Simulation summary

1. Cl-terminated Si(001)-(2×1) except at the reaction site, reaction SiH4(g) → SiH3* + H* (dissociative adsorption) at the two atoms of one dimer (bare Si and bare Si), 2.36 nm² cell: HSE06-D3(BJ)//r2SCAN+rVV10 with a ωB97M-V cluster correction (remark: r2SCAN+rVV10 missed its lab check on barriers) activation barrier (from the adsorbed state) 0.38 eV, transition-state energy (relative to the separated reactants) -0.25 eV, reverse barrier 2.18 eV